DFT results

formula & symmetry & case & theory & result \\
\hline
HfSiO4 & I41/amd & Cu on Hf's site, charge -2, spin 1/2, about C2v symmetry & DFT-HSE06 & total net spin on copper atoms 0.85 electrons; total net spin on hafnium atoms 0.00 electrons; total net spin on oxygen atoms 0.14 electrons; total net spin on silicon atoms 0.01 electrons \\
B4 ZnO & - & S_O–Cu_Zn center, charge 0, spin 1/2, about Cs symmetry & PBEsol on HSE06 geometries & total net spin on copper atoms 0.50 electrons; total net spin on oxygen atoms 0.27 electrons; total net spin on sulfur atoms 0.17 electrons; total net spin on zinc atoms 0.05 electrons \\
cubic Y2O3 & #206 & point defect Cu_Y, charge -1, spin 1/2, on the Y site with 6 O at a mean 2.28 Å, about C1 symmetry & DFT-HSE06 & total net spin on copper atoms 0.74 electrons; total net spin on oxygen atoms 0.25 electrons; total net spin on yttrium atoms 0.01 electrons \\
monoclinic HfO2 & - & Cu_i–Mg_Hf center, charge 0, spin 1/2, about C1 symmetry & DFT-HSE06 & total net spin on copper atoms 0.66 electrons; total net spin on hafnium atoms 0.00 electrons; total net spin on magnesium atoms 0.00 electrons; total net spin on oxygen atoms 0.34 electrons \\